{"formula": "Zn₂RuTi₃", "sg": "P4/mmm", "case": "(101) facet, 8.8 Å thick film", "xc": "LDA", "E_vac − EF [eV]": 4.03}
{"formula": "CaAuZn3", "sg": "Cmcm", "case": "(110) surface, 15.3 Å film", "xc": "HSE06", "E_vac − EF [eV]": 3.78}
{"formula": "Cr4Rh4Ni5", "sg": "I4/m", "case": "(110) surface, 19.4 Å film", "xc": "r2SCAN", "E_vac − EF [eV]": 4.23}
{"formula": "LaNiGe", "sg": "P4/nmm", "case": "(100) surface, 10.5 Å film", "xc": "BLYP", "E_vac − EF [eV]": 2.14}
{"formula": "Al₄PdSi", "sg": "I4₁/amd", "case": "(110) facet, 4.2 Å thick film", "xc": "PBEsol", "E_vac − EF [eV]": 4.49}
{"formula": "Mg₃Ba", "sg": "P6₃/mmc", "case": "(0001) facet, 8.0 Å thick film", "xc": "r2SCAN+rVV10", "E_vac − EF [eV]": 2.49}
{"formula": "Rh4Cu", "sg": "I4/m", "case": "(110) surface, 4.2 Å film", "xc": "rev-vdW-DF2", "E_vac − EF [eV]": 4.98}
{"formula": "BiGaPt₂Zr₂", "sg": "I4̄2d", "case": "(110) facet, 8.9 Å thick film", "xc": "MS0", "E_vac − EF [eV]": 3.93}